| crystal | case | functional | remark | result |
|---|---|---|---|---|
| polar Pca2₁ ZrO2 containing Sc on 12.5% of cation sites together with compensating O-site vacancies on 3.12% of O sites | in-plane cell vectors of the polar phase's (001) plane scaled by 0% biaxial strain, own orientation of lowest energy, one special quasi-random Zr28Sc4O62 cell | r2SCAN+rVV10 | - | V per cation 33.80 Å^3; in-plane film stress, averaged over the two in-plane directions (tensile > 0) 0.0 GPa |
| bare MgO (100) substrate | N atom (bonded to 2 C and Si, and to Mg of the surface; one of 2 alike) of intact adsorbed SiMe2(NMe2)2, θ = 0.71 nm⁻² | HSE06 ΔSCF on r2SCAN+rVV10 geometries | not checked against measurements | N 1s binding energy shift relative to N bonded to 2 C and one Si in gas-phase SiMe2(NMe2)2 0.35 eV |